| crystal | space group | method | result |
|---|---|---|---|
| YMgPd5Si2 | P4/mmm | r²SCAN | Y 4d orbital occupancy per atom 2.0; occupied Y 4d band centre relative to EF -3.10 eV; Pd 4d orbital occupancy per atom 9.3; occupied Pd 4d band centre relative to EF -3.63 eV; Si 3p orbital occupancy per atom 3.1; occupied Si 3p band centre relative to EF -4.09 eV |
| MgGa2V3O8 | C2/m | r2SCAN+U | O 2p orbital occupancy per atom 5.1; occupied O 2p band centre relative to EF -5.48 eV |
| Cs4Pb3F10 | I4/mmm | r²SCAN | F 2p orbital occupancy per atom 5.7; centroid of the occupied F 2p PDOS (E_VBM = 0) -3.77 eV |
| Tl4TeSe5 | I4/m | r2SCAN+rVV10 | Tl 6s orbital occupancy per atom 1.7; occupied Tl 6s band centre relative to EF -5.05 eV; Tl 6p orbital occupancy per atom 1.3; Te 5s orbital occupancy per atom 1.9; occupied Te 5s band centre relative to EF -11.71 eV; Te 5p orbital occupancy per atom 3.4 |
| C26H38Ge2N4 | P-1 | r2SCAN+rVV10 | Ge 4p orbital occupancy per atom 1.7; centroid of the occupied Ge 4p PDOS (E_VBM = 0) -2.30 eV; C 2p orbital occupancy per atom 2.9; centroid of the occupied C 2p PDOS (E_VBM = 0) -5.50 eV |
| Ir3Te4S2 | C2/m | r²SCAN | Ir 5d orbital occupancy per atom 7.9; occupied Ir 5d band centre relative to EF -3.32 eV; Te 5s orbital occupancy per atom 1.8; occupied Te 5s band centre relative to EF -12.34 eV; Te 5p orbital occupancy per atom 3.9; occupied Te 5p band centre relative to EF -4.33 eV |
| Pb2YInS5 | Cmc21 | r2SCAN+rVV10 | In 5p orbital occupancy per atom 1.6; S 3p orbital occupancy per atom 4.7; centroid of the occupied S 3p PDOS (E_VBM = 0) -2.01 eV |
| Heusler ErPd2In | - | r²SCAN | Er 5d orbital occupancy per atom 2.0; occupied Er 5d band centre relative to EF -2.90 eV; Pd 4d orbital occupancy per atom 9.3; occupied Pd 4d band centre relative to EF -3.26 eV; In 5s orbital occupancy per atom 1.1; occupied In 5s band centre relative to EF -6.09 eV |
| Na3Sc2AlO6 | C2/m | r²SCAN | Sc 3d orbital occupancy per atom 1.2; centroid of the occupied Sc 3d PDOS (E_VBM = 0) -2.11 eV; Al 3p orbital occupancy per atom 0.6; centroid of the occupied Al 3p PDOS (E_VBM = 0) -3.06 eV; O 2p orbital occupancy per atom 5.1; centroid of the occupied O 2p PDOS (E_VBM = 0) -1.59 eV |
| Li4AgCu3F12 | Im-3 | r2SCAN+U | Ag 4d orbital occupancy per atom 9.7; occupied Ag 4d band centre relative to EF -0.87 eV; Cu 3d orbital occupancy per atom 9.1; occupied Cu 3d band centre relative to EF -2.92 eV; F 2p orbital occupancy per atom 5.7; occupied F 2p band centre relative to EF -2.76 eV |
| Y2Mo4O15 | P21/c | r²SCAN | Y 4d orbital occupancy per atom 1.0; centroid of the occupied Y 4d PDOS (E_VBM = 0) -2.65 eV; Mo 4d orbital occupancy per atom 3.4; centroid of the occupied Mo 4d PDOS (E_VBM = 0) -3.54 eV; O 2p orbital occupancy per atom 4.7; centroid of the occupied O 2p PDOS (E_VBM = 0) -1.84 eV |
| ErRuGe | Pnma | r²SCAN | Ge 4p orbital occupancy per atom 2.8; occupied Ge 4p band centre relative to EF -3.21 eV |
| FrScCr2O8 | P-3 | r2SCAN+U | Sc 3d orbital occupancy per atom 1.1; centroid of the occupied Sc 3d PDOS (E_VBM = 0) -2.79 eV; Cr 3d orbital occupancy per atom 3.9; centroid of the occupied Cr 3d PDOS (E_VBM = 0) -3.56 eV; O 2p orbital occupancy per atom 4.7; centroid of the occupied O 2p PDOS (E_VBM = 0) -1.98 eV |
| BaSrIrSi | R3m | r2SCAN+rVV10 | Ba 5p orbital occupancy per atom 6.0; occupied Ba 5p band centre relative to EF -13.98 eV; Ir 5d orbital occupancy per atom 8.4; occupied Ir 5d band centre relative to EF -2.76 eV; Si 3p orbital occupancy per atom 3.2; occupied Si 3p band centre relative to EF -3.14 eV |
| Tl2PbV3F12 | C2/m | r2SCAN+U | Tl 6s orbital occupancy per atom 1.9; occupied Tl 6s band centre relative to EF -5.07 eV; Tl 6p orbital occupancy per atom 0.4; occupied Tl 6p band centre relative to EF -6.10 eV; Pb 6s orbital occupancy per atom 1.9; occupied Pb 6s band centre relative to EF -8.15 eV |
| Mg2NiCu | P4/mmm | r²SCAN | Ni 3d orbital occupancy per atom 9.1; occupied Ni 3d band centre relative to EF -1.70 eV; Cu 3d orbital occupancy per atom 9.9; occupied Cu 3d band centre relative to EF -3.19 eV |
| Y2NiAs2 | P63/mmc | r²SCAN | Y 4d orbital occupancy per atom 2.0; Ni 3d orbital occupancy per atom 9.0; occupied Ni 3d band centre relative to EF -1.66 eV; As 4s orbital occupancy per atom 1.5; occupied As 4s band centre relative to EF -11.22 eV; As 4p orbital occupancy per atom 4.0 |
| Sr3In9Al2 | Immm | r²SCAN | In 5s orbital occupancy per atom 1.2; occupied In 5s band centre relative to EF -5.58 eV; In 5p orbital occupancy per atom 2.2; occupied In 5p band centre relative to EF -2.93 eV; Al 3p orbital occupancy per atom 2.1; occupied Al 3p band centre relative to EF -3.22 eV |
| Y6CoTe5 | C2/m | r2SCAN+rVV10 | Te 5p orbital occupancy per atom 4.6; occupied Te 5p band centre relative to EF -3.91 eV |
| Ti2WO6 | C2/m | r2SCAN+U | Ti 3d orbital occupancy per atom 1.9; centroid of the occupied Ti 3d PDOS (E_VBM = 0) -5.37 eV; W 5d orbital occupancy per atom 3.4; centroid of the occupied W 5d PDOS (E_VBM = 0) -4.31 eV; O 2p orbital occupancy per atom 4.9; centroid of the occupied O 2p PDOS (E_VBM = 0) -4.78 eV |
| Au2InSn | Pm | r²SCAN | Au 5d orbital occupancy per atom 9.6; occupied Au 5d band centre relative to EF -5.03 eV; In 5s orbital occupancy per atom 1.4; occupied In 5s band centre relative to EF -5.20 eV; In 5p orbital occupancy per atom 2.0; occupied In 5p band centre relative to EF -3.92 eV |
| BaAg2Ga5 | Immm | r²SCAN | Ba 5p orbital occupancy per atom 5.9; occupied Ba 5p band centre relative to EF -13.69 eV; Ag 4d orbital occupancy per atom 9.7; occupied Ag 4d band centre relative to EF -5.48 eV; Ga 4s orbital occupancy per atom 1.3; occupied Ga 4s band centre relative to EF -5.92 eV |
| DyPtGa | Pnma | r²SCAN | Dy 5d orbital occupancy per atom 2.1; occupied Dy 5d band centre relative to EF -2.89 eV; Pt 5d orbital occupancy per atom 8.9; occupied Pt 5d band centre relative to EF -3.71 eV; Ga 4s orbital occupancy per atom 1.2; occupied Ga 4s band centre relative to EF -6.84 eV |
| Pd4Cu4Au3 | Immm | r²SCAN | Pd 4d orbital occupancy per atom 9.5; occupied Pd 4d band centre relative to EF -2.42 eV; Cu 3d orbital occupancy per atom 9.8; occupied Cu 3d band centre relative to EF -2.25 eV; Au 5d orbital occupancy per atom 9.7; occupied Au 5d band centre relative to EF -4.35 eV |